Computed values

According to r²SCAN ΔSCF, a Hf atom (bonded to 1 N at 2.03 Å and 5 O at 2.11 to 2.21 Å; bonded to the added N; 3.2 Å into the monoclinic HfO2(010) from the electrode's outer plane) at N on O's site (4.5 Å into the monoclinic HfO2(010) from the electrode's outer plane) in a stack of monoclinic HfO$_{2}$(010) film with Mo(110) top and bottom electrodes and 5.6 × 10¹⁴ cm⁻² of extra oxygen (remark: atoms' shifts narrowly missed their lab check; one small model of the interface; the oxide's binding energies are probably too high) has an E$_{B}$^F(Hf 4f, solid) − E$_{B}$^V(Hf 4f, HfF$_{4}$ gas) of -9.13 eV.

At the r²SCAN+rVV10 level, the reaction Si-O + NH3 → Si-NH2 + H-O of one molecule with one Si-O bond in Zn$_{2}$SiO$_{4}$ (amorphous) (at one 1.6 Å bond picked for a low transition state, with the attacked Si bonded to 4 O, and the leaving O to 1 Si and 1 Zn at an angle of 109° to the bond, before the molecule comes) (remark: a learned potential made the glass) shows a q$_{Bader}$(attacked Si) of 3.22 e and a leaving O Bader charge of -1.50 e.

At the r2SCAN meta-GGA level, an O atom (bonded to 2 In and 1 Ga; 3.01 Å from the defect) at an O vacancy holding one H (charge -1; as H on metal; the missing O was bonded to 1 In and 2 Ga; nearest metals Ga at 1.6 Å, In at 1.7 Å, Ga at 2.1 Å, Ga at 3.2 Å and Ga at 3.8 Å) in amorphous In-Ga-O with In:Ga = 1:2 (remark: such values missed their lab check; a learned potential made the glass; metals trap two of the electrons, and in HSE06 such forms are almost never as stable as charge +1) shows a C_Q(¹⁷O) of 5.50 MHz and a η (EFG) of 0.11.

According to r²SCAN+rVV10, the reaction Sn* + 4 F* + 2 NH3(g) → Sn vacancy + SnF2(NH2)2(g) + 2 HF(g) at a top Sn atom (originally bonded to 5 O and 1 F) on rutile-structured SnO$_{2}$(110) after surface fluorination to 9.3 F/nm² (1.29 nm² cell) (remark: this method missed its lab check on which materials etch; sensitive to the slab's thickness) has an overall reaction energy, normalized per atom removed of 6.76 eV.

According to r²SCAN+rVV10//rev-vdW-DF2, Si-terminated Mo$_{3}$Si(110) with 17.7 Si per nm² preadsorbed plus adsorbed atomic F (1.35 nm² cell) (remark: the same calculation in rev-vdW-DF2 missed its lab check on clean surfaces; the search may have missed a lower arrangement of the layer) has a surface binding energy of the adsorbate, E$_{b}$ (negative if bound) of -5.33 eV and an adsorption energy difference from the bare surface (positive if weaker) of -0.42 eV.

At the HSE06-D3(BJ)//r²SCAN+rVV10 level, the reaction N-H* + SnMe4 → N-SnMe3* + CH4 (first ligand exchange) on (0001) surface of β-Si$_{3}$N$_{4}$ covered with NH$_{2}$ (6.0 nm⁻²) and NH (6.0 nm⁻²) (1.50 nm² cell) (remark: r2SCAN+rVV10 missed its lab check on barriers) shows an activation energy from the adsorbed state of 1.90 eV, an E$_{TS}$ relative to the separated reactants of 1.34 eV, an E(TS) − E(adsorbed products) of 2.27 eV and an effective barrier with desorption included (largest climb from any state to a later one along the reaction path) of 1.90 eV.

According to GGA-PBEsol, O diffusion along the coherent interface of W(001) with TiN(001) (matched at 1:1 surface cells, rotated by 0°, TiN strained by 5.9% and 5.9%) (remark: the same calculation in r2SCAN missed its lab check; an idealized interface) has a segregation energy, E$_{seg}$, with respect to the most stable bulk site in W (negative for attraction) of -1.54 eV.

According to LAK on r²SCAN geometries, an O atom (bonded to 3 Ga at 1.82 to 1.93 Å) (the higher in coupling of 2 such) in a-Ga$_{2}$O$_{3}$ (defect-free, quenched sample 7) (remark: such values missed their lab check; a learned potential made the glass) has a C_Q(¹⁷O) of 5.79 MHz.

At the HISS level, an O vacancy with added NH near the interface of SiO2 on Si(001) (model 2) (0.2 Å into the amorphous SiO2 from interface 1) (remark: one site in one model; not checked against measurements) shows a ΔE$_{pass}$ vs. N$_{2}$ and H$_{2}$ molecules, Fermi level at the Si midgap (exothermic < 0) of -3.18 eV and a passivation reaction energy (negative if exothermic) from NH$_{3}$, releasing H$_{2}$, Fermi level at mid-gap of Si of -1.95 eV.

At the r²SCAN+rVV10 level, the reaction O-H* + Ge2H6 → O-GeH3* + GeH4 (first ligand exchange; GeH3 = germyl) on α-cristobalite SiO$_{2}$(101) surface with 4.9 single silanol groups/nm² (1.63 nm² cell) (remark: this method missed its lab check on barriers) shows an activation energy from the adsorbed state of 1.94 eV, an E$_{TS}$ relative to the separated reactants of 1.57 eV, an E(TS) − E(adsorbed products) of 1.78 eV and an effective barrier with desorption included (largest climb from any state to a later one along the reaction path) of 1.94 eV.

According to RPBE//r²SCAN+rVV10, the reaction H2O(g) → O(surface) + H2(g) on monolayer-H-terminated 4H-SiC(000-1), one H per surface C atom, after adsorbing 2.0 O per nm² (0.98 nm² cell) (remark: r2SCAN+rVV10 missed its lab check on metals; a rebuilt layer, which a real surface needn't reach; on the hexagonally stacked one of this polytype's two terraces) has a mean differential reaction energy over the range from zero to this coverage of 0.67 eV.

According to PBE0-D3(BJ)//ωB97X-D3(BJ), the gas-phase reaction GeH$_{4}$ + HBr → GeH$_{3}$Br + H$_{2}$ has a H(products) − H(reactants) at 298 K of -61.8 kJ mol⁻¹.

At the r2SCAN meta-GGA level, an O atom (bonded to 3 In; 3.97 Å from the defect) at an O vacancy holding one H (charge +1; as H on metal; the missing O was bonded to 3 In; nearest metals In at 1.7 Å, In at 2.0 Å, In at 3.3 Å, Zn at 3.5 Å and In at 3.6 Å) in amorphous In-Zn-O with In:Zn = 2:1 (remark: such values missed their lab check; a learned potential made the glass; includes a lasting rearrangement of the glass) shows a C_Q(¹⁷O) of 5.07 MHz and a η (EFG) of 0.36.

At the r²SCAN with semicore states level, an O atom (bonded to 2 In and 2 Zn at 2.02 to 2.22 Å) in amorphous In-Zn-O with In:Zn = 1:2 (defect-free, quenched sample 3) (remark: such values missed their lab check; a learned potential made the glass) shows a C_Q(¹⁷O) of 2.20 MHz.

According to r2SCAN meta-GGA, the Ti-Cl complex (substitutional Ti and off-center substitutional Cl on two Ru sites) in Ru (ruthenium) (P6$_{3}$/mmc) (96-site supercell, 3.50 Å apart, on lattice sites 3.79 Å apart, sharing 2 host neighbours, Cl beside 3 Ru) has a shortest Cl-Ru interatomic distance of 2.29 angstrom and an off-centre shift of chlorine relative to its lattice site of 0.55 angstrom.

According to binary-encounter-Bethe (BEB) theory on G0W0 levels//ωB97X-D3(BJ), gaseous Si(NCO) (name: (isocyanato)silicon) (remark: not checked against measurements) has a total electron-impact ionization cross section at 8 eV of 0.147 Å², a total electron-impact ionization cross section at 10 eV of 0.535 Å², a total electron-impact ionization cross section at 12 eV of 0.887 Å², a total electron-impact ionization cross section at 15 eV of 1.93 Å², a total electron-impact ionization cross section at 20 eV of 3.63 Å² and a total electron-impact ionization cross section at 30 eV of 6.04 Å².

At the HSE06 hybrid DFT level, Mn on Zr's site in monoclinic ZrO2 (P21/c) (charge +2, spin 1/2, about C1 symmetry, nucleus: O with 1 Mn at 1.84 Å and 2 Zr at 2.11 to 2.19 Å, 1.84 Å from the atom with the most spin) (remark: the ground state is unsure; may be spin-contaminated) shows a ¹⁷O isotropic hyperfine coupling constant of 3.33 MHz, a ¹⁷O dipolar hyperfine coupling T (A∥ = a$_{iso}$ + 2T) of 14.4 MHz, a C$_{Q}$(¹⁷O) of -4.70 MHz, a quadrupole asymmetry parameter of 0.17, an atomic spin population (Voronoi partitioning) of 0.015 electrons and a spin-up minus spin-down s occupation in the atom's PAW sphere of -0.001 electrons.

At the r²SCAN+rVV10 level, a single Ag adatom on Cu(110) under 3% of biaxial tension (remark: this method missed its lab check on metal adatoms) shows an E$_{b}$ of the adatom relative to the free atom (negative = bound) of -3.157 eV.

At the transition-state theory with Eckart tunneling on r²SCAN-D4//ωB97X-D3(BJ) level, gas-phase ligand exchange between MoO$_{2}$Br$_{2}$ and TiCl$_{4}$ to form MoO$_{2}$BrCl and TiBrCl$_{3}$ (remark: not checked against measurements; a lower saddle may exist) shows a log₁₀ of the second-order rate constant (cm³ molecule⁻¹ s⁻¹) in the infinite-pressure limit at 100 °C of -20.0, a log₁₀ of the second-order rate constant (cm³ molecule⁻¹ s⁻¹) in the infinite-pressure limit at 200 °C of -19.1, a log₁₀ of the second-order rate constant (cm³ molecule⁻¹ s⁻¹) in the infinite-pressure limit at 300 °C of -18.5 and a log₁₀ of the second-order rate constant (cm³ molecule⁻¹ s⁻¹) in the infinite-pressure limit at 400 °C of -18.0.

According to harmonic transition-state theory on r²SCAN+rVV10//rev-vdW-DF2, Pt(CH$_{3}$)$_{2}$(CO)$_{2}$* → Pt(CH$_{2}$)(CH$_{3}$)(CO)$_{2}$* + H* on Si-terminated PtSi(011) (b < a < c) with 17.7 Pt nm⁻² preadsorbed (1.58 nm² cell) (remark: the same calculation in rev-vdW-DF2 missed its lab check on clean surfaces' barriers; the surface itself rearranges; only an estimate, as no saddle converged; may be too fast, as any rise to the separated fragments isn't counted) has a log10 of the reaction probability per incident gas molecule at 300 °C of 0.0.

At the RPBE on r²SCAN geometries level, Ge diffusion by exchange with a vacancy in ZrC (zirconium carbide) (Fm-3m) (on Zr's site, paired with a vacancy of Zr) (remark: not checked against measurements; a lower path may be missing; activation energies built on it missed their lab check) shows a barrier to long-range 3D migration of 4.65 eV and a highest transition-state energy among the impurity hops, referenced to the ground-state impurity–vacancy complex of 1.42 eV.

At the GGA-PBEsol level, the band of the symmetric C-H stretch of CH3 bonded to Si (3 modes per cell) at the reacting site before the step O-SiMe3* + ZnEt2 → O-ZnEt* + SiMe3Et (earlier: SiMe3(NMe2) binds at O-H and loses NMe2 as HNMe2) on hydroxylated α-Al$_{2}$O$_{3}$(0001) surface with 15.3 bridging OH groups per nm² (1.4 nm² cell) (remark: not checked against measurements) shows an infrared intensity per cell for polarization perpendicular to the surface of 1.7 km/mol.

According to binary-encounter-Bethe (BEB) theory on G0W0 levels//ωB97X-D3(BJ), gaseous Ta(vinyl)Cl4 (name: tetrachloro(vinyl)tantalum) (remark: not checked against measurements) has a ⟨σ$_{ion}$ v⟩ for Maxwellian electrons at kT_e = 2 eV of 4.5e-16 m³/s, a ⟨σ$_{ion}$ v⟩ for Maxwellian electrons at kT_e = 3 eV of 4.3e-15 m³/s, a ⟨σ$_{ion}$ v⟩ for Maxwellian electrons at kT_e = 5 eV of 3.1e-14 m³/s and a ⟨σ$_{ion}$ v⟩ for Maxwellian electrons at kT_e = 10 eV of 1.7e-13 m³/s.

According to PBE0-D3(BJ)//ωB97X-D3(BJ), the gas-phase protolysis Si(CH3)3(N(CH3)2) + CH3C(O)OH → Si(CH3)3(OC(CH3)(O)) + HN(CH3)2 (remark: the same calculation in ωB97M-V missed its lab check on activation energies) has an enthalpy barrier at 298 K with respect to the free reactants on the singlet potential energy surface of 10.2 kJ mol⁻¹.

According to r²SCAN+rVV10 + harmonic transition-state theory on rescaled r²SCAN geometries and vibrations, C migration by the interstitial mechanism in MoN (Pnma) (at rest C takes a site of N and pushes that atom out, in the fastest direction, along [001]) (remark: not checked against measurements; a lower path may have been missed; most of the impurity would be trapped at vacancies, so a measured diffusivity would be lower; reaching this path from the most stable site may cost more) has a log10 diffusivity (m²/s, T = 100 °C) of -49.8, a log10 diffusivity (m²/s, T = 400 °C) of -30.5, a log10 diffusivity (m²/s, T = 800 °C) of -21.5, an activation energy for diffusion from the Arrhenius slope at 400 °C of 3.21 eV and a log10 D$_{0}$ (D$_{0}$ in m²/s, T = 400 °C) of -6.4.

At the harmonic transition-state theory on r²SCAN+rVV10//rev-vdW-DF2 level, the reaction Al(N(CH$_{3}$)$_{2}$)(Cp)* → Al(N(CH$_{3}$)$_{2}$)* + (Cp)* on Al-terminated Ni$_{2}$Al$_{3}$(10-11) (remark: the same calculation in rev-vdW-DF2 missed its lab check on barriers) shows a log10(k$_{f}$/s⁻¹) at 200 °C of 5.8, a log10(k$_{f}$/s⁻¹) at 300 °C of 7.2, a log10(k$_{f}$/s⁻¹) at 400 °C of 8.2 and a log10 of the reverse rate coefficient in s⁻¹ per surface site at 300 °C, for unit coverages of the reacting species of 5.0.

At the r2SCAN meta-GGA level, an Hf atom occupying an Ta site in amorphous Ir$_{45}$Ta$_{55}$ (mean over sites) (remark: this method missed its lab check; a learned potential made the glass; only 1 site gave a value; sites were chosen for an easy hop of the host's atom) shows an activation energy offset from tantalum self-diffusion by vacancy hopping (migration energy difference minus vacancy binding energy) of -1.38 eV.

At the HISS + transition-state theory with a kT/h prefactor level, a Si dangling bond backed by two C and one N near the nitrided SiO$_{2}$/4H-SiC(11-20) interface (0.6 Å into the 4H-SiC from interface 1, total charge 0, reaction: Si• + H2O → Si-OH + H) (remark: one path at one site in one model; the bonds that change differ from those named; the reactants have a lower arrangement; not checked against measurements) shows a log10 k$_{f}$ (k$_{f}$ in s⁻¹, ZPE-corrected) at 125 °C of 3.9 and a log10 k$_{f}$ (k$_{f}$ in s⁻¹, ZPE-corrected) at 400 °C of 7.8.

At the harmonic transition-state theory on r²SCAN+rVV10//rev-vdW-DF2 level, the fragmentation of adsorbed Al(CH$_{3}$)$_{2}$Cl$_{2}$ into Al(CH$_{3}$)Cl$_{2}$ and CH$_{3}$ adspecies on Al-terminated NiAl(100) (remark: the same calculation in rev-vdW-DF2 missed its lab check on barriers; the barrier may be too low, as DFT didn't follow the whole path) shows a log10(k$_{f}$/s⁻¹) at 200 °C of 10.8, a log10(k$_{f}$/s⁻¹) at 300 °C of 10.7, a log10(k$_{f}$/s⁻¹) at 400 °C of 10.6 and a log10 of the reverse rate coefficient in s⁻¹ per surface site at 300 °C, for unit coverages of the reacting species of 2.0.

At the r²SCAN-D4//ωB97X-D3(BJ) level, the gas-phase reaction Mo(CO)5 + SiH3NHSiH3 → MoH(N(SiH3)2)(CO)5 (second reactant: a molecular model of an imide bridge; surface modeled: silicon nitride) (remark: not checked against measurements; the path may end in a higher isomer of the product) shows a H(products) − H(reactants) at 298 K of 28.5 kJ mol⁻¹.

At the RPBE level, volume diffusion of Mo in fcc Ir (remark: the same calculation in r2SCAN missed its lab check) shows a ΔE$_{sub}$ of Mo relative to the most stable Mo state there of 0.00 eV and an energy difference between the substitutional Mo–vacancy pair on Ir sites and the most stable state of Mo there of 1.51 eV.

At the rev-vdW-DF2//r²SCAN+rVV10 level, the reaction YH* + F* + H2(g) → YH2* + HF(g) at a top Y atom (originally bonded to 3 O and 3 F) on fluorinated bixbyite Y$_{2}$O$_{3}$(111) with 3.1 F/nm² (1.94 nm² cell) (remark: not checked against measurements) shows a ΔE$_{uptake}$ of the ligand of 2.37 eV.